Calculated properties

- orthorhombic Ag2CdSnTe2Se2 (Fmm2, orthorhombic): r2SCAN+rVV10 calculated band gap with SOC 0.00 eV
- famatinite-type Cu3AsSe4, holes in the valence band: r2SCAN with spin–orbit coupling (remark: The undoped crystal's own electrons and holes change the coefficient by 10 μV/K or more up to 10²¹ per cm³ at 300 K, up to 10²¹ at 600 K and up to 10²¹ at 900 K, and the second set's often at heavier doping and lower temperature too. Those values hang on the overlap, and on giving electrons and holes the same relaxation time. r2SCAN can close a real gap. HSE06 gives these bands no gap) S at carrier concentration 1e+18 cm⁻³ and T = 900 K 43 uV/K, S at carrier concentration 1e+19 cm⁻³ and T = 900 K 44 uV/K, S at carrier concentration 1e+20 cm⁻³ and T = 900 K 45 uV/K, S at carrier concentration 1e+21 cm⁻³ and T = 900 K 54 uV/K
- K2PdF6 (P-3m1): r²SCAN one-dimensional r.m.s. amplitude of vibration of potassium atoms at 0 K 0.063 Å, one-dimensional r.m.s. amplitude of vibration of palladium atoms at 0 K 0.038 Å, one-dimensional r.m.s. amplitude of vibration of fluorine atoms at 0 K 0.069 Å
- hexagonal ordered W0.25Mo0.75Se2 (P-6m2, hexagonal), holes in the valence band: r2SCAN with spin–orbit coupling (remark: The undoped crystal's own electrons and holes change the coefficient by 10 μV/K or more up to 10¹⁸ per cm³ at 900 K, and the second set's often at heavier doping and lower temperature too. Those values hang on the gap, and on giving electrons and holes the same relaxation time. r2SCAN usually makes a gap too narrow) S at carrier concentration 1e+18 cm⁻³ and T = 900 K 375 uV/K, S at carrier concentration 1e+19 cm⁻³ and T = 900 K 442 uV/K, S at carrier concentration 1e+20 cm⁻³ and T = 900 K 253 uV/K, S at carrier concentration 1e+21 cm⁻³ and T = 900 K 108 uV/K